## monoclinic Al4As4GaInP2 [Cm], biaxially strained by +1% in the (100) plane
HSE results
calculated lowest direct band-gap energy E_dir: 2.286 eV

## MgCdSn2As4 [I-4]
r²SCANh results
calculated lowest direct band-gap energy E_dir: 0.914 eV

## tetragonal Al2AsP [P-4m2], biaxially strained by -3% in the (110) plane
GLLB-SC results
calculated lowest direct band-gap energy E_dir: 2.174 eV

## monoclinic AgO3Ta [C2/m], biaxially strained by +1.6% in the (010) plane
HISS results
calculated lowest direct band-gap energy E_dir: 3.926 eV

## trigonal AlAs3Ga2 [P3m1], biaxially strained by +3.6% in the (0001) plane
WC results
remark: doubtful: the gap is so narrow that the bands may be crossed or inverted
calculated lowest direct band-gap energy E_dir: 0.147 eV

## trigonal Na2P2Th [P-3m1], uniaxial [0001] strain of +4.5%
RS-DDH results
calculated lowest direct band-gap energy E_dir: 2.246 eV

## PtHgF6 [R-3]
GW (G₀W₀@r²SCAN) results
calculated lowest direct band-gap energy E_dir: 4.390 eV

## rhombohedral Ca2LaO6Ta [R-3], biaxially strained by -0.8% in the (0001) plane
PBE0 results
calculated lowest direct band-gap energy E_dir: 6.423 eV

## rhombohedral AlGa2N5Sc2 [R3m], under 9 GPa
GW (G₀W₀@HSE06) results
calculated lowest direct band-gap energy E_dir: 2.780 eV

## tetragonal GeSe2 [I-42d], biaxially strained by +1.5% in the (110) plane
MN15 results
calculated lowest direct band-gap energy E_dir: 4.107 eV
expt.: unstrained GeSe2 (P21/c): band gap 2.5 eV (crystalline)

## elpasolite AgBiCl6Cs2
HSE results
calculated lowest direct band-gap energy E_dir: 3.909 eV

## orthorhombic BrGaH [Immm]
HISS results
calculated lowest direct band-gap energy E_dir: 3.135 eV

## rhombohedral Se2SnZn [R3m], under 2 GPa
r²SCAN+D3(BJ) results
calculated lowest direct band-gap energy E_dir: 0.818 eV

## tetragonal HKS [I4/m]
HSE results
calculated lowest direct band-gap energy E_dir: 4.374 eV

## RbLiSnCl6 [P312], at 1 GPa
HSE results
calculated lowest direct band-gap energy E_dir: 4.497 eV

## tetragonal CaCdSe2 [P4/mmm]
HSE results
remark: doubtful
calculated lowest direct band-gap energy E_dir: 0.908 eV